strained cells' levels (r2SCAN, without spin-orbit coupling) gives sulvanite-type copper tantalum telluride (temperature: 600, bands: hse06, carriers: holes, doping: 19) a hole deformation potential of 0.9 eV.

DFT-r2SCAN predicts that AlGaMgO4 (P4122) (temperature: 300) has a lattice thermal conductivity κ_L in the c direction at 300 K from the phonon BTE with the r2SCAN functional of 41.08 W/(m K).

DFT-HSE06 gives Be2GeSiN4 (P-4m2) a formation energy per atom of -0.98 eV atom⁻¹.

DFT-r2SCAN predicts that Cr3TcBe (R3m) has a formation energy per atom of 0.03 eV atom⁻¹.